Computed values

Formula	System	Theory	Remark	Result
a-InGaO (In:Ga = 1:5)	O atom (bonded to 1 In and 2 Ga at 1.80 to 2.18 Å), quenched structure 8, no defects	LAK on r2SCAN geometries	such values missed their lab check; a learned potential made the glass; the sign means little, as η is near 1	quadrupole coupling C_Q of ¹⁷O 3.78 MHz
a-InZnO (In:Zn = 2:1)	O atom (bonded to 2 In and 2 Zn; 2.52 Å from the defect) at an O vacancy holding one H (charge -1; as H on metal; the missing O was bonded to 3 In and 1 Zn; nearest metals In at 1.9 Å, In at 2.1 Å, In at 2.6 Å, Zn at 2.7 Å and In at 2.9 Å)	LAK on r2SCAN geometries	such values missed their lab check; a learned potential made the glass; it may ionize in a larger cell; metals trap two of the electrons, and in HSE06 such forms are almost never as stable as charge +1	quadrupole coupling C_Q of ¹⁷O 2.81 MHz
a-InZnO (In:Zn = 1:1)	O atom (bonded to 2 In and 2 Zn; 3.18 Å from the defect) at interstitial H (charge -1; as H on metal; nearest metals Zn at 1.6 Å, Zn at 1.7 Å, In at 3.3 Å, Zn at 3.5 Å and In at 3.6 Å)	LAK on r2SCAN geometries	such values missed their lab check; a learned potential made the glass; usually not the lowest form at this charge	quadrupole coupling C_Q of ¹⁷O 1.26 MHz
amorphous In-Ga oxide (In:Ga = 2:1)	O atom (bonded to 2 In and 1 Ga at 1.86 to 2.15 Å), defect-free, quenched sample 5	r2SCAN with semicore states	such values missed their lab check; a learned potential made the glass	quadrupole coupling C_Q of ¹⁷O 5.34 MHz
a-GaZnO (Ga:Zn = 2:1)	O atom (bonded to 2 Ga and 2 Zn; 3.46 Å from the defect) at an O vacancy (charge +2; the missing O was bonded to 2 Ga and 1 Zn; nearest metals Zn at 1.7 Å, Ga at 2.2 Å, Ga at 2.6 Å, Ga at 3.1 Å and Zn at 3.1 Å)	LAK on r2SCAN geometries	such values missed their lab check; a learned potential made the glass; includes a lasting rearrangement of the glass	quadrupole coupling C_Q of ¹⁷O 1.97 MHz
low-density non-crystalline InGaZnO4 (mass density 5.24 g/cm³)	O atom (bonded to 1 In, 1 Ga and 1 Zn; 2.62 Å from the defect) at an O vacancy with one H 2.8 Å away (charge -1; as H on metal; the missing O was bonded to 2 Ga and 2 Zn; the metals nearest to the vacant site are Ga at 1.5 Å, Ga at 1.6 Å, Zn at 2.5 Å, Zn at 2.8 Å and Ga at 3.6 Å)	r2SCAN	such values missed their lab check; a learned potential made the glass; metals trap two of the electrons, and in HSE06 such forms are almost never as stable as charge +1	quadrupole coupling C_Q of ¹⁷O 5.28 MHz; field-gradient asymmetry η 0.47
amorphous Ga-Zn oxide (Ga:Zn = 5:1)	O atom (bonded to 2 Ga and 1 Zn; 3.08 Å from the defect) at interstitial H (charge -1; as H on metal; nearest metals Ga at 1.6 Å, Ga at 2.3 Å, Ga at 2.8 Å, Ga at 2.9 Å and Zn at 3.0 Å)	r2SCAN	such values missed their lab check; a learned potential made the glass; usually not the lowest form at this charge	quadrupole coupling C_Q of ¹⁷O 6.40 MHz; field-gradient asymmetry η 0.07
a-InZnO (In:Zn = 1:2)	O atom (bonded to 2 In and 2 Zn at 1.95 to 2.51 Å), quenched structure 6, no defects	r2SCAN with semicore states	such values missed their lab check; a learned potential made the glass; the sign means little, as η is near 1	quadrupole coupling C_Q of ¹⁷O 2.87 MHz